free pair of neutral phosphorus and zinc atoms, lowest state found, E(AB) − E(A) − E(B) by scalar-relativistic MP2 (remark: not checked against measurements) => interaction energy (1.1 Å apart) 41.26 eV, interaction energy (1.2 Å apart) 27.18 eV, interaction energy (1.3 Å apart) 17.83 eV, interaction energy (1.4 Å apart) 11.49 eV, interaction energy (1.5 Å apart) 7.218 eV, interaction energy (1.6 Å apart) 4.405 eV
free pair of neutral nickel and antimony atoms, lowest state found, E(AB) − E(A) − E(B) by scalar-relativistic Hartree-Fock (remark: not checked against measurements) => interaction energy (2.2 Å apart) 1.475 eV
free pair of neutral sodium and tungsten atoms, lowest state found, E(AB) − E(A) − E(B) by scalar-relativistic PBE0 (remark: not checked against measurements; lacks spin-orbit coupling, which matters here) => interaction energy (1.5 Å apart) 13.21 eV, interaction energy (1.6 Å apart) 9.214 eV, interaction energy (1.8 Å apart) 4.345 eV, interaction energy (2 Å apart) 1.822 eV, interaction energy (2.2 Å apart) 0.427 eV, interaction energy (2.4 Å apart) -0.339 eV
an isolated pair of neutral Tc and La atoms, lowest electronic state found, relative to the separate atoms by scalar-relativistic CCSD(T) (remark: not checked against measurements) => interaction energy (0.35 Å apart) 8991.2 eV, interaction energy (0.4 Å apart) 6206.3 eV, interaction energy (0.45 Å apart) 4473.4 eV, interaction energy (0.5 Å apart) 3308.7 eV, interaction energy (0.6 Å apart) 1869.6 eV, interaction energy (0.7 Å apart) 1076.8 eV